First-principles data

## In2GaAlP4 (R3m), +0.8% biaxial strain in the (0001) plane
DFT (r2SCAN) results
cell parameter a: 4.046 Å
lattice constant c: 39.37 Å
ρ: 4.019 g/cm³
average nearest-neighbor distance: 2.431 Å
minimum distance from Al to its nearest neighbors: 2.355 Å
longest Al bond length in the first coordination shell: 2.441 Å